Calculated properties

At the r²SCAN level, a neutral H interstitial in ZrSb (space group Cmcm) (36-atom cell) shows a largest shift of a host atom of 0.047 Å.
According to rVV10, an isolated sheet of Mg2MnCl6 (space group C2/m) (2L) has a mean electron effective mass of 1.76 m_e.
According to PBEsol, a neutral Mg vacancy (site 2 of 5) in CaMg14Zr (space group P4/mmm) (32-atom cell, from the pure elements) has a formation energy of 0.87 eV.
At the HSEsol level, a neutral Al-on-Ga antisite in In3Ga2AlAs6 (space group Pmm2) (24-atom cell) shows a calculated widest gap near the Fermi level of 0.972 eV and a calculated gap between filled and empty levels of 0.972 eV.
At the PET-OMat-S (machine-learned potential) level, Ni3RuCo4Si3Ge (space group Pm) shows a shear modulus (Hill average) of 83.78 GPa, a Young's modulus (Hill average) of 221.3 GPa, a highest zone-centre vibration of the computed cell of 412.1 cm⁻¹, an energy of mixing from Ru4Co4Si3Ge and Ni4Co4Si3Ge in the Pm structure of 7.275 meV/atom, a Poisson's ratio (Hill average) of 0.321 and a longitudinal speed of sound in a polycrystal of 6.234 km/s.
According to PBEsol+U, MnNiSe2O8 (space group P-3m1) (remark: not the ground state) has a calculated widest gap near the Fermi level of 1.344 eV and a calculated gap between filled and empty levels of 1.344 eV.
At the MS-PBEl level, substitutional lutetium on the zirconium site in ScZrF6 (space group Fm-3m) (1 out of 4) (remark: doubtful: it includes the strain energy of another functional's geometry) shows a substitution energy of -2.82 eV.
At the PBEsol level, K2Ag2ZrTe4 (space group C222) shows a mean electron effective mass of 0.53 m_e.
At the PBEsol level, a (10-11) thin film of Fe3AlGe (thickness ≈ 8 Å, indices referred to the ordered cell, Ga substituted for the outermost Al) shows a work function of 4.58 eV.
At the r²SCAN level, substitutional cobalt on the aluminum site in chalcopyrite LiAlTe2 (1 out of 10) shows a substitution energy of 2.40 eV.
According to BEEF-vdW, a (11-20) thin film of Sr2AsI (thickness ≈ 9 Å, indices referred to the ordered cell, P substituted for the outermost As) has an ionization energy of 3.69 eV.
At the HSE06 level, a neutral zirconium-on-aluminum antisite in Zr6RhAl2 (space group P-62m) (27-atom host supercell, chemical potentials taken from the elemental phases) (remark: doubtful: it includes the strain energy of another functional's geometry) shows a formation energy of 1.37 eV.
At the r²SCAN+D3(BJ) level, substitutional selenium on the arsenic site in Al3BP3As (space group Pmm2) (1 out of 4) shows a calculated widest gap near the Fermi level of 0.982 eV and a calculated gap between filled and empty levels of 0.000 eV.
At the PBEsol level, a neutral aluminum-on-calcium antisite (18-fold site) in Ca2Al3Si4 (space group P21) (36-atom host supercell, chemical potentials taken from the elemental phases) shows a formation energy of 1.92 eV.
According to PBEsol, Ru2Ni3Si5 (space group Cmmm) has a volume of 11.6 Å³/atom.
At the LDA level, a (010)-oriented Ga4N2PAs surface (space group Cm) (slab thickness = 3.5 Å) (remark: doubtful: it includes the strain energy of another functional's geometry) shows a surface energy of 0.39 J/m2.